Computed values

crystal, symmetry, system, theory, result
orthorhombic LaFeSi2 (lanthanum iron silicide), Cmcm, -, r2SCAN meta-GGA, calculated band gap 0.0 eV
Sr2RhCoN, P4/mmm, -, PBEsol+SOC, magnetic moment 0.3 μB per atom
tetragonal Ga5P2AsSb2, I-4m2, "(001)-plane biaxial strain: -3%, cell clamped out of plane", r2SCAN meta-GGA, electron effective mass 0.15 electron masses
Cs2InBiI6, R3, -, optB88-vdW, electron effective mass 0.13 electron masses